Computed values

formula, system, method, remark, "ΔE_B(O 1s, initial state) with respect to the pristine-film O average [eV]", initial-state O 1s core-level binding energy shift relative to the same atom in the defect-free structure [eV]
amorphous In-Ga-Zn oxide (In:Ga:Zn = 1:3:6), "O atom (bonded to 1 Ga and 2 Zn; 3.44 Å from the defect) at interstitial H (charge -1; as H on metal; nearest metals Zn at 1.7 Å, Ga at 1.7 Å, Zn at 2.5 Å, Zn at 2.9 Å and Zn at 3.1 Å)", DFT-r2SCAN, "not checked against measurements; a learned potential made the glass; usually not the lowest form at this charge; without the cell's charged background, about 0.2 eV higher per unit of positive charge; with the core hole its sign may differ", -0.99, -0.38